Formula, Case, Method, Remark, Result
anatase-phase TiO2 with 2 Al substituted for Ti and 2 H inserted interstitially in a cell of 8 formula units, "lowest-energy configuration found, relaxed to zero stress, space group P21, parent anatase axes with a ≤ b, single domain at 0 K and constant strain", LDA, the same calculation in r2SCAN+rVV10 missed its lab check, average static dielectric constant 26.7; total (electronic + ionic) dielectric constant along a 32.1; total (electronic + ionic) dielectric constant along b 32.1; c-axis static κ 15.9
W at the symmetric tilt GB in hcp Ru with boundary plane (11-24) and tilt axis [1-100], segregant areal density 1.55 nm^-2, PBEsol, the same calculation in r2SCAN missed its lab check, "lowest segregation energy E_seg,min with respect to the most stable solute site in bulk Ru (negative if bound) -0.13 eV"
low quartz (silicon dioxide), "Sn atom occupying a Si lattice site neighboring a B atom occupying a Si lattice site, charge 0, spin 1/2, about C1 symmetry, nucleus: Sn with 4 O at 1.90 to 1.97 Å, part of the defect, 1.97 Å from the atom with the most spin", DD-PBE0 on HSE06 geometries, -, net unpaired spin inside the atomic Voronoi polyhedron -0.003 electrons
"aqueous SiF3-CH(SiH3)2 + OH⁻ reaction (Si-C bond broken, SiC or SiCO cluster model)", "3 extra explicit H2O, [etchant] = 1 M, associative pathway", ωB97M-V/SMD//B3LYP-D4, this method missed its lab check; the change with temperature is unreliable, Gibbs energy of activation at 80 °C taken as the largest increase from the reactants or any preceding minimum 126.2 kJ/mol; log10 of the pseudo-first-order Eyring rate constant per bond in s⁻¹ at 80 °C and 1 mol/L etchant -5.8
gas-phase reaction Cu(EtCp)2 → Cu(EtCp) + EtCp, -, ωB97M-V//PBE0-D3(BJ), not checked against measurements; the functionals disagree widely, bond strength as the dissociation enthalpy at T = 298 K 191.3 kJ/mol; Gibbs energy change on reaction at 298 K and 1 bar 133 kJ/mol; Gibbs energy change on reaction at 500 K and 1 bar 91 kJ/mol; Gibbs energy change on reaction at 700 K and 1 bar 49 kJ/mol
Ag (elemental silver), "single vacancy neighboring substitutional Ni, at the lowest point of the migration energy curve", PBEsol, a rival form or path lies close; this method missed its lab check, lowest principal value of the force dipole tensor (positive when it dilates the crystal) -8.7 eV; intermediate principal elastic dipole component (sign convention: positive = expansive) -8.6 eV; largest eigenvalue of the defect force-dipole tensor (positive when the defect expands the lattice) -8.6 eV
Al-terminated Al3Ti(110) with an adlayer of Br atoms, 1.4 nm² of surface per periodic cell, rev-vdW-DF2, not checked against measurements; lies above a mixture of thinner and denser layers in rev-vdW-DF2, "ΔE_f per adsorbate at 5.7 nm^-2 vs. Br2(g), mean -1.89 eV"
substitutional N on the O site in amorphous In-Ga-O (In:Ga = 1:1), "O site, originally CN = 3 with r(O–Ga) = 1.84, 1.84 Å and r(O–In) = 2.18 Å", HSE06, "a learned potential made the glass; not checked against measurements, and a related check on crystals missed; the RPA puts such levels lower in energy; one site in one model; includes a lasting rearrangement of the glass", E_c − ε(+1/-1) 0.36 eV
gaseous SiBr2, "N2 bath gas at 100 Pa, reactant at 10 Pa", unimolecular rate theory on ωB97M(2)//PBE0-D3(BJ), the same calculation in ωB97M-V missed its lab check on main-group rates, decadic logarithm of the maximum total rate coefficient for single-step unimolecular decomposition in s⁻¹ at 100 °C -40.3; decadic logarithm of the maximum total rate coefficient for single-step unimolecular decomposition in s⁻¹ at 200 °C -29.8; decadic logarithm of the maximum total rate coefficient for single-step unimolecular decomposition in s⁻¹ at 300 °C -23.0; decadic logarithm of the maximum total rate coefficient for single-step unimolecular decomposition in s⁻¹ at 400 °C -18.2
"calcium- and titanium-codoped wurtzite GaN, with 4.17% and 4.17% of cation sites occupied, respectively", "zero stress, one Ga44Ca2Ti2N48 special quasirandom structure (SQS), single-domain", r²SCAN+rVV10, -, clamped-ion e33 -0.89 C m⁻²; internal-strain contribution to the piezoelectric constant e33 1.77 C m⁻²; unrelaxed-ion elastic constant C33 435 GPa
amorphous TiO2 with 4.1 OH per nm², "reaction MoCl5 → MoCl4* + Cl* at a full inhibitor layer of 3-hexyne (bound by hexyne + H* → C6H11*; 2.7 per nm²), 1.46 nm² cell, gas at 10 Pa", transition-state theory on HSE06-D3(BJ)//r²SCAN+rVV10, "not checked against measurements; from a constrained structure, not a true saddle; its electronic state is in doubt; one patch of a glass that a learned potential made; the product can fall back, so it assumes a further step that takes 1 s; with estimated vibrations", "log10(r_net / s⁻¹) per site at 250 °C, competing reactions neglected -5.7; log10(r_net / s⁻¹) per site at 400 °C, competing reactions neglected -7.6; log10(r_net / s⁻¹) per site at 550 °C, competing reactions neglected -8.8"
SiI adsorbed on Si-terminated C49-TiSi2(021) (axes a < c < b), -, RPBE//rev-vdW-DF2, the same calculation in rev-vdW-DF2 missed its lab check, "ΔE_f (vs. SiH4(g), HI(g), H2(g)) -1.13 eV"
gaseous In(NH2)2, name: diamidoindium, r²SCAN-D4//ωB97X-D3(BJ), not checked against measurements, vertical IE 7.65 eV; IP_ad 6.78 eV; vertical electron affinity 1.25 eV; electron affinity E(optimized neutral) − E(optimized anion) 1.70 eV; vertical photodetachment energy of the anion 1.90 eV
SiH2OC(CH3)(CHC(CH3)(O))* → SiH2* + acac* on Ir(211), acac: acetylacetonate, harmonic transition-state theory on rev-vdW-DF2, "this method missed its lab check on barriers; a pose with a barely broken bond is lower; the saddle has no imaginary mode on a rigid slab; the barrier may be too low, as DFT didn't follow the whole path", log10 k_fwd (s⁻¹) at 200 °C 5.9; log10 k_fwd (s⁻¹) at 300 °C 7.1; log10 k_fwd (s⁻¹) at 400 °C 8.0
amorphous Si36O75H6 cell representing SiO2 with one OH per six silicon atoms, "one triplet O2 molecule, lowest-energy site in one cell, centered 3 Å from the nearest atom of the pristine glass, shortest O–O contact 2.97 Å", r²SCAN on r²SCAN+rVV10 geometries, not checked against measurements; the glass is a bond-switching model; the search can miss sites where the gas takes an electron or reacts, "solution energy E_sol (gas-phase reference, negative = bound) -0.09 eV"
otherwise hydrogen-covered 4H-SiC(11-20), "reaction NH2* → NH* + H* (decomposition of an adsorbed fragment; the group's H moves to a surface C atom that is bonded to its site) at two bonded surface atoms (Si-NH2 and bare C), cell cross-section 1.07 nm² parallel to the surface", ωB97M-V//r²SCAN+rVV10, r2SCAN+rVV10 missed its lab check on barriers, E_act 2.36 eV; energy barrier of the reverse step 1.99 eV